{"formula": "Kr (krypton)", "sg": "Fm-3m, cubic", "case": "at 6 GPa", "xc": "rVV10", "electron effective mass [m0]": 0.34, "observed": "Kr (solid, Fm-3m) at ambient pressure: electron mass = 0.5 m_e (from Wannier series of methyl iodide impurity, impurity absorption spectra)"}